compound	symmetry	functional	atomic volume [Å³/atom]
tetragonal PdWNb6	I4/mmm	r2SCAN+D3(BJ)-ATM	17.2
Mg2ZnSe2Te	I-4m2	HSE06	27.4